Simulation summary

1. Ag<sub>2</sub>Ti (P6/mmm): optB86b-vdW net moment 0.00 μB/atom
2. Sr3LaWN5 (strontium lanthanum tungsten nitride) (Pna21, no. 33): r2SCAN net moment 0.00 μB/atom